## HCl adsorbed on Si(111) with monolayer CH$_3$ termination of the top Si atoms, molecular adsorbate, areal density 0.87 nm⁻²
r²SCAN+rVV10 results
adsorbate net charge from Bader analysis: -0.02 e
vacuum energy level shift on adsorption: 0.35 eV

## titanium at the coincidence-lattice interface of rhodium (111) with the (0001) face of β-phase Si$_3$N$_4$, area per solute 1.56 nm², supercell with 25:3 surface cells, rotation angle 30°, in-plane strains in Si$_3$N$_4$ of 2% and 2%
r2SCAN meta-GGA results
remark: this method missed its lab check; an idealized interface, with no sites tried inside the Si3N4; the host has moments that may be an artifact; includes a transfer of charge that parted faces wouldn't have
change in ideal work of separation per segregant atom, Rice-Wang thermodynamic model, segregant on the Si$_3$N$_4$ fracture surface (negative if embrittling): 1.90 eV
shift in the work of separation per unit interface area due to segregation, for cleavage leaving the solute on Si$_3$N$_4$: 0.19 J m⁻²

## B-doped layered hexagonal GaN (8.33% of cation sites, layers held flat), epitaxially strained to the (0001) plane of the wurtzite phase at +3% biaxial strain, single Ga$_{44}$B$_4$N$_{48}$ SQS
DFT-LDA results
remark: not checked against measurements
lattice parameter a: 3.194 angstrom
unit-cell edge c: 4.869 angstrom

## α-cristobalite SiO$_2$(101) at a single-silanol coverage of 4.9 groups/nm², etch step (*O)2(*S)SiF + HF(g) + HF(g) → (*O)2SiF2 + *SH + HF(g) (HF breaking the Si-S back bond, with a second HF as the proton's relay; S in place of one of the site's O neighbours), lateral cell size: 1.63 nm²
HSE06-D3(BJ)//r²SCAN+rVV10 with a ωB97M-V cluster correction results
remark: r2SCAN+rVV10 missed its lab check on barriers
barrier height ΔE‡ above the adsorbed pre-reaction complex: 1.58 eV
barrier height relative to the separated reactants: 0.49 eV
transition-state energy relative to the adsorbed products: 0.82 eV

## HfO$_2$ in the polar orthorhombic Pca2_1 phase, (101) epitaxial film, in-plane biaxial strain -1%
r2SCAN meta-GGA results
remark: not checked against measurements
mean static dielectric constant at fixed strain: 21.0
film k value (static, out-of-plane, fixed strain): 20.8
ε$_∞$ (mean): 4.71
κ along the long axis a (static, fixed strain): 18.9
static relative permittivity ε$_r$ along the b axis at constant strain: 22.4
static dielectric constant along the polar c axis at fixed strain: 21.7

## gaseous WH2, name: tungsten dihydride
binary-encounter-Bethe (BEB) theory on Hartree-Fock orbitals with an ωB97M-V threshold results
remark: not checked against measurements; Hartree-Fock's electronic state may differ from DFT's
electron-impact ionisation rate coefficient for Maxwellian electrons at kT = 2 eV: 4.4e-16 m³/s
electron-impact ionisation rate coefficient for Maxwellian electrons at kT = 3 eV: 2.9e-15 m³/s
electron-impact ionisation rate coefficient for Maxwellian electrons at kT = 5 eV: 1.6e-14 m³/s
electron-impact ionisation rate coefficient for Maxwellian electrons at kT = 10 eV: 6.5e-14 m³/s

## calcium–silver neutral-atom pair in isolation, different orbitals for different spins, lowest state found
scalar-relativistic Hartree-Fock results
remark: unlike r2SCAN's
2M_S at R = 0.45 Å: 3

## gas-phase protolysis IrCp(CO)2 + HCl → IrCl(CO)2 + CpH
transition-state theory with Eckart tunneling on ωB97M-V//ωB97X-D3(BJ) results
remark: this method missed its lab check on rates; a lower saddle may exist
log10 rate constant (cm3 molecule-1 s-1, 100 °C, high-P limit): -32.9
log10 rate constant (cm3 molecule-1 s-1, 200 °C, high-P limit): -28.8
log10 rate constant (cm3 molecule-1 s-1, 300 °C, high-P limit): -26.1
log10 rate constant (cm3 molecule-1 s-1, 400 °C, high-P limit): -24.2

## overall reaction Ni(CH$_2$CHCH$_2$)$_2$(g) + (2/3) Si$_3$H$_8$(g) = NiSi$_2$(s) + 3 C$_2$H$_2$(g) + (14/3) H$_2$(g)
CCSD(T) with measured sublimation enthalpies and rev-vdW-DF2's formation energy of the solid results
enthalpy of reaction at 298 K: 3.58 eV

## hydroxylated monoclinic ZrO2(-111), with 4.5 bridging OH per nm², reaction [C4H9S]* + Ru(EtCp)2 → EtCp* + [C4H9S]Ru(EtCp) (Ru(EtCp)2 = bis(ethylcyclopentadienyl)ruthenium) at a full inhibitor layer of butanethiol (bound by BuSH + OH* → C4H9S* + H2O; 3.0 per nm²), 1.33 nm² cell
ωB97M-V//r²SCAN+rVV10 results
remark: not checked against measurements
E(separated products) − E(separated reactants): 3.42 eV

## low-density amorphous InGaZnO$_4$ (5.53 g/cm³), O atom (bonded to 2 In and 1 Ga at 1.85 to 2.19 Å), pristine, quenched model 6
HSE06 on r²SCAN geometries results
remark: such values missed their lab check; a learned potential made the glass
electric quadrupole coupling constant C_Q of the O-17 nucleus: 4.41 MHz

## bare Ru(0001) as against amorphous SiO$_2$ with 4.1 × 10¹⁴ OH/cm², initial uptake of MoCl5 after the inhibitor trimethoxy(propyl)silane (100 Pa; a layer with a one-molecule gap in each cell wherever it stays), under 10 Pa of precursor
transition-state theory on optB88-vdW//r²SCAN+rVV10 (no better than guessing on published processes) results
remark: r2SCAN+rVV10 missed its lab check on sticking probabilities; first steps on ideal surfaces, not a film's selectivity; one patch of a glass that a learned potential made; the slab has a lower form; this approach missed its lab check on selectivity; uptake on Ru(0001) may be too high; uptake on SiO2 may be too low
log10 of the relative uptake rate on Ru(0001) versus SiO$_2$ at 250 °C: 2.3
log10 of the relative uptake rate on Ru(0001) versus SiO$_2$ at 400 °C: 2.9
log10 of the relative uptake rate on Ru(0001) versus SiO$_2$ at 550 °C: 1.0

## gas-phase reaction Rh(tfac)3 + H2 → RhH(tfac)2 + Htfac, tfac: trifluoroacetylacetonato
r²SCAN-D4//PBE0-D3(BJ) results
remark: not checked against measurements; oxidative addition wasn't searched
one-step barrier height in enthalpy at 298 K with respect to the free reactants: 152.0 kJ mol⁻¹

## interstitial H in amorphous In-Ga-Zn-O with an In:Ga:Zn atomic ratio of 1:2:1, structure 6, 171 atoms per cell, E$_F$ = E$_C$, μ = ½E(H$_2$)
HSE06 (relaxed in HSE06) results
remark: a learned potential made the glass; not checked against measurements
formation energy at the most stable site in charge state +1: -0.76 eV
energy of formation at the most favourable site (charge -1, only the hydride included at -1): 0.69 eV

## molybdenum (Mo) (No. 229), O atoms randomly occupying interstitial sites, N$_{defects}$/N$_{sites}$ = 6.0/100
DFT (PBEsol) results
remark: not fully relaxed
atomic RMSD from ideal lattice sites: 0.15 angstrom
largest principal strain against the perfect crystal at equal volume (in any cell, uncertain by up to 2 points): 0.7 %
average number of Mo neighbors per interstitial atom: 5.1

## surface reaction between WO$_2$Cl$_2$* and AlH$_3$* giving AlH$_3$Cl* and WO$_2$Cl* on tungsten (110)
harmonic transition-state theory on rev-vdW-DF2 results
remark: this method missed its lab check on barriers; a pose with a barely broken bond is lower
log10 of the forward rate constant in s⁻¹ at 200 °C, per site at unit coverages: 0.9
log10 of the forward rate constant in s⁻¹ at 300 °C, per site at unit coverages: 2.9
log10 of the forward rate constant in s⁻¹ at 400 °C, per site at unit coverages: 4.4

## B20 CoSi (P213), Mo on Co's site
r2SCAN meta-GGA results
remark: not checked against measurements
relaxation volume: 11.1 Å³
local moment of the impurity atom: 0.1 Bohr magnetons
defect-induced change in total magnetic moment: 2.4 Bohr magnetons
rate of change of formation energy with (001) in-plane biaxial tensile strain: -210 meV/%
dE_f/dε (uniaxial stress ∥ [100], tensile ε > 0): -76 meV/%

## NiAl (CsCl structure) Σ3 (111)[1$\bar{1}$0] STGB containing Cl substituted for Al, 3.52 solutes per nm² of boundary
r2SCAN meta-GGA results
remark: the solute changed the boundary's structure
minimum Cl–Ni separation: 2.17 angstrom
minimum Cl–Al separation: 2.38 angstrom
Bader charge q$_B$ of the Cl impurity: -0.78 e
change in grain boundary normal expansion with respect to the clean boundary: 0.24 angstrom

## WN (Pm-3m), H trapped at a vacancy of W, H next to 3 W, host N displaced off the lattice sites
RPBE on rescaled r²SCAN geometries results
remark: not checked against measurements
E$_b$ of interstitial H to the vacancy (no ZPE, E$_b$ > 0 for attraction): 0.63 eV
zero-point-corrected vacancy binding energy E$_{bind}$ of interstitial H (ZPE from r2SCAN, positive when binding is favorable): 0.58 eV

## SrNi$_3$Ge$_2$ (No. 194), structure optimized with r2SCAN
r²SCAN+SOC results
ρλ along the a axis at constant λ: 9.16 ×10⁻¹⁶ Ω m²
ρ₀λ product along c (constant mean free path approximation): 135 ×10⁻¹⁶ Ω m²
product of bulk resistivity and electron mean free path ρ$_{0λ}$ (constant λ, conductivity averaged over directions): 13.3 ×10⁻¹⁶ Ω m²

## amorphous In-Ga-Zn-O (In:Ga:Zn = 2:1:3), Ga atom (neighbours O at 1.86, 1.89, 1.89 and 1.93 Å; H at 1.82 Å; nearest metal Zn at 2.87 Å; 1.82 Å from the defect) at an O vacancy holding two H (charge +2; as one H on metal and a hydroxyl; the missing O was bonded to 1 In and 3 Zn; nearest metals Zn at 1.7 Å, Zn at 2.2 Å, Zn at 2.2 Å, In at 2.5 Å and Zn at 3.0 Å)
HSE06 ΔSCF on r²SCAN geometries results
remark: not checked against measurements; a learned potential made the glass; without the cell's charged background, about 0.2 eV higher per unit of positive charge
Ga 2p BE shift vs. mean Ga BE of the defect-free film: -0.05 eV

## the aqueous cleavage of the Ge-Cl bond of Ge(OH)3-Cl by H3PO4, 3 further explicit waters, etchant at 1 mol/L, associative path
B3LYP-D4/C-PCM results
remark: this method missed its lab check
G(top) − G(bottom) at 25 °C for the two points that set the ωB97M-V barrier: 20.5 kJ mol⁻¹

## an O vacancy in amorphous In-Ga-Zn oxide (In:Ga:Zn = 2:1:2), 161-atom sample no. 7
r²SCAN + transition-state theory results
remark: a learned potential made the glass; not checked against measurements
Arrhenius E$_a$ of defect diffusivity D, charge +2, 100–400 °C: 1.38 eV
log10 of the Arrhenius prefactor of the diffusivity in cm²/s for charge +2 between 100 and 400 °C: -0.8

## the gas-phase dissociative ionization e⁻ + SbFBr → SbBr⁺ + F + 2 e⁻
ωB97M-V//ωB97X-D3(BJ) results
remark: not checked against measurements
thermodynamic threshold energy at 0 K: 12.53 eV

## W in place of one Cu atom in the top plane of the Cu(100) surface
rev-vdW-DF2 results
remark: this method missed its lab check on pure metals
E$_{sub}$ (W replacing Cu, solid W and Cu as references): 3.24 eV
impurity segregation energy, E(this site) − E(same site type 5.4 Å deep): 1.22 eV

## one Ne atom on free-standing pristine monolayer 1T-HfS2
transition-state theory on HSE06-D3(BJ) on r²SCAN+rVV10 geometries results
remark: not checked against measurements; bonds of the sheet break open; may not be converged; rough, by a factor of ten or more; no tunnelling
decadic logarithm of the sheet penetration rate (s⁻¹ per opening, from free gas at 1 bar, 25 °C): -68.8
decadic logarithm of the sheet penetration rate (s⁻¹ per opening, from free gas at 1 bar, 400 °C): -27.0

## gaseous GeFCl, name: chlorofluorogermylene
ωB97M-V//ωB97X-D3(BJ) results
weight of Ge-centered 4p orbitals in the relaxed anion's excess-electron orbital: 87 %
weight of Cl-centered 3p orbitals in the relaxed anion's excess-electron orbital: 6 %
weight of F-centered 2p orbitals in the relaxed anion's excess-electron orbital: 4 %
rms radius of the added electron's orbital at the anion equilibrium geometry: 2.0 angstrom

## amorphous In-Ga-Zn-O (In:Ga:Zn = 4:2:3), O atom (bonded to 3 In; 2.66 Å from the defect) at an O vacancy (charge 0; the missing O was bonded to 1 In, 1 Ga and 1 Zn; nearest metals Ga at 1.5 Å, In at 1.7 Å, Zn at 2.3 Å, In at 3.2 Å and Zn at 3.4 Å)
LAK on r²SCAN geometries results
remark: such values missed their lab check; a learned potential made the glass
electric quadrupole coupling constant C_Q of the O-17 nucleus: 4.28 MHz

## ordered Hf$_{0.5}$Zr$_{0.5}$O$_2$ (No. 65), La dopant on a Zr site
r2SCAN meta-GGA results
lanthanum Bader net charge at a total defect charge of -1: 2.16 e

## InF$_3$ surface with (01$\bar{1}$2) orientation, ligand transfer F* + BCl3 → Cl* + BFCl2, which hands Cl to a top In atom (originally bonded to 6 F), in-plane supercell area: 1.17 nm2
transition-state theory on r²SCAN+rVV10 results
remark: this method missed its lab check on barriers; a lower path may exist; the saddle may be that of another motion
log10 of the gas-surface reaction rate per open site in s⁻¹ at 1 Torr and 350 °C, gas phase as the initial state: 4.3
lg(k/s⁻¹) at 150 °C, reactant already adsorbed: 11.4
lg(k/s⁻¹) at 250 °C, reactant already adsorbed: 11.7
lg(k/s⁻¹) at 350 °C, reactant already adsorbed: 12.0

## MgO (Fm-3m), Ga on Mg's site, charge +1, no free-carrier scattering, 1e20 defects/cm³
r²SCAN + T-matrix and Boltzmann transport results
remark: this method missed its lab check on dopants that give free carriers
mean inverse phonon lifetime at 2 THz from the defect mass difference alone: 0.39 ns⁻¹
mean inverse phonon lifetime at 3 THz from the defect mass difference alone: 3.0 ns⁻¹
mean inverse phonon lifetime at 4 THz from the defect mass difference alone: 19 ns⁻¹
mean inverse phonon lifetime at 6 THz from the defect mass difference alone: 170 ns⁻¹
mean inverse phonon lifetime at 8 THz from the defect mass difference alone: 36 ns⁻¹
mean inverse phonon lifetime at 12 THz from the defect mass difference alone: 19 ns⁻¹

## fcc Ir Σ9 (114)[1$\bar{1}$0] symmetrical tilt grain boundary with C impurity, one segregated atom for every 1.25 nm² of boundary
r2SCAN meta-GGA results
remark: not checked against measurements; the parted cell's thin grains changed as it relaxed
free surface segregation energy E$_{seg}$ (bulk Ir interstitial reference, most stable site on either fracture surface, exothermic negative): -2.62 eV